1. ordered Ba<sub>0.5</sub>Sr<sub>0.5</sub>SnO<sub>2</sub> [Pmm2, No. 25]: DFT (PBEsol) orientationally averaged effective hole mass (harmonic average) 1.496 m0, highest Gamma-point phonon wavenumber of the calculated cell 656.4 cm⁻¹, SrSnO<sub>2</sub>–BaSnO<sub>2</sub> mixing energy (Pmmn endmembers as reference) 12.87 meV per atom
2. Ag<sub>3</sub>VSe<sub>4</sub> [P-43m, No. 215]: DFT (PBEsol) orientationally averaged effective hole mass (harmonic average) 0.564 m0, highest Gamma-point phonon wavenumber of the calculated cell 303.0 cm⁻¹
3. In<sub>2</sub>AlTe<sub>3</sub> [C2/m, No. 12]: r2SCAN+D3(BJ) orientationally averaged effective hole mass (harmonic average) 0.557 m0
4. Zr<sub>8</sub>PdPt<sub>7</sub>Sn<sub>2</sub>Ge<sub>2</sub>Si<sub>4</sub> [Cm, No. 8]: hybrid DFT (HSE06) orientationally averaged effective hole mass (harmonic average) 0.420 m0, Zr<sub>4</sub>Pt<sub>4</sub>SnGeSi<sub>2</sub>–Zr<sub>4</sub>Pd<sub>4</sub>SnGeSi<sub>2</sub> mixing energy (Pm endmembers as reference) 1.864 meV per atom
5. ordered Y<sub>3</sub>Ta<sub>0.5</sub>Nb<sub>0.5</sub>O<sub>7</sub> [C2, No. 5]: DFT (r2SCAN) orientationally averaged effective hole mass (harmonic average) 1.850 m0, arithmetic mean of the Voigt and Reuss shear moduli 84.93 GPa, E<sub>VRH</sub> 213.6 GPa, Y<sub>3</sub>TaO<sub>7</sub>–Y<sub>3</sub>NbO<sub>7</sub> mixing energy (C2221 endmembers as reference) -0.001 meV per atom, Poisson's ratio (Voigt–Reuss–Hill average) 0.258, aggregate compressional wave velocity V<sub>P</sub> 6.671 km s⁻¹
6. CsZnAgS2 [Cmme]: DFT (PBEsol) (remark: doubtful) orientationally averaged effective hole mass (harmonic average) 1.039 m0
7. ordered Cs<sub>0.5</sub>Rb<sub>0.5</sub>MgP [P4mm, No. 99]: DFT-LDA (remark: doubtful) orientationally averaged effective hole mass (harmonic average) 0.747 m0
8. SrCdAsI [R-3m, No. 166]: OFR2 orientationally averaged effective hole mass (harmonic average) 0.325 m0
9. La2PbI2 [P-3m1], sheet, 1 layer: optB86b-vdW (remark: doubtful: the gap is so narrow that the bands may be inverted) orientationally averaged effective hole mass (harmonic average) 0.503 m0
10. SrY<sub>2</sub>F<sub>8</sub> [C2/m, No. 12]: TASK (remark: doubtful) orientationally averaged effective hole mass (harmonic average) 4.373 m0
11. InTaOBr4 [C2], sheet, 2 layers: r2SCAN+rVV10 orientationally averaged effective hole mass (harmonic average) 0.442 m0
12. AgGaSO [I212121]: optPBE-vdW (remark: doubtful: the gap is so narrow that the bands may be inverted) orientationally averaged effective hole mass (harmonic average) 0.720 m0
13. AgCd<sub>2</sub>AlS<sub>4</sub> [I-42m, No. 121]: hybrid DFT (HSE06) (remark: doubtful) orientationally averaged effective hole mass (harmonic average) 1.268 m0
14. CdMg2S2Se [Cm]: WC orientationally averaged effective hole mass (harmonic average) 0.424 m0
15. ScBiSb<sub>2</sub>S<sub>3</sub>Te<sub>3</sub> [Pm, No. 6]: rev-vdW-DF2 orientationally averaged effective hole mass (harmonic average) 0.397 m0, Bi<sub>2</sub>Sb<sub>2</sub>S<sub>3</sub>Te<sub>3</sub>–Sc<sub>2</sub>Sb<sub>2</sub>S<sub>3</sub>Te<sub>3</sub> mixing energy (Pm endmembers as reference) -7.643 meV per atom
16. LaGaTeS [Pm, No. 6]: DFT (PBEsol) orientationally averaged effective hole mass (harmonic average) 0.337 m0, arithmetic mean of the Voigt and Reuss shear moduli 31.63 GPa, E<sub>VRH</sub> 79.64 GPa, highest Gamma-point phonon wavenumber of the calculated cell 247.2 cm⁻¹, Poisson's ratio (Voigt–Reuss–Hill average) 0.259, aggregate compressional wave velocity V<sub>P</sub> 3.988 km s⁻¹
17. Cd2Ge2AsP3 [C2]: DFT-LDA orientationally averaged effective hole mass (harmonic average) 0.103 m0, CdGeP<sub>2</sub>–CdGeAs<sub>2</sub> mixing energy (I-42d endmembers as reference) 2.826 meV per atom
18. ZrSnS<sub>4</sub> [C2/c, No. 15], free-standing 2D crystal, 1L: rev-vdW-DF2 orientationally averaged effective hole mass (harmonic average) 0.460 m0
19. Hf2TeS3Cl4 [Cm]: rev-vdW-DF2 orientationally averaged effective hole mass (harmonic average) 1.564 m0, median energy of optical transitions 5.282 eV, HfS<sub>2</sub>Cl<sub>2</sub>–HfTe<sub>2</sub>Cl<sub>2</sub> mixing energy (C2/m endmembers as reference) -8.293 meV per atom
20. Pb4SSe2Te [P4/mmm]: r2SCAN+rVV10 orientationally averaged effective hole mass (harmonic average) 0.133 m0
21. AcLaTl<sub>2</sub>Te<sub>3</sub>Se [Pm, No. 6]: DFT (PBEsol) orientationally averaged effective hole mass (harmonic average) 0.265 m0, arithmetic mean of the Voigt and Reuss shear moduli 16.82 GPa, E<sub>VRH</sub> 42.61 GPa, highest Gamma-point phonon wavenumber of the calculated cell 133.3 cm⁻¹, AcLaTl<sub>2</sub>Se<sub>4</sub>–AcLaTl<sub>2</sub>Te<sub>4</sub> mixing energy (P2/m endmembers as reference) 8.265 meV per atom, Poisson's ratio (Voigt–Reuss–Hill average) 0.266
22. NbPo2H [R3m]: r2SCAN+D3(BJ) orientationally averaged effective hole mass (harmonic average) 0.366 m0
23. MnCr<sub>2</sub>O<sub>8</sub> [P-3, No. 147]: DFT (r2SCAN) (remark: doubtful) orientationally averaged effective hole mass (harmonic average) 4.009 m0
24. cadmium(II) chloride [R-3m, No. 166], free-standing 2D crystal, 5-layer: DFT-LDA (remark: doubtful) orientationally averaged effective hole mass (harmonic average) 4.636 m0